{"compound": "Hf3GeO8", "space_group": "Pmmm", "method": "DFT (r2SCAN)", "calculated band gap [eV]": 1.6}